DFT results

WMoS₆ [C2/m] / GFN1-xTB (tight binding) (remark: doubtful: the cell and its end members may not have kept one structure) / alloy formation enthalpy from the Imma parent compounds MoS₃ and WS₃ -10.94 meV/atom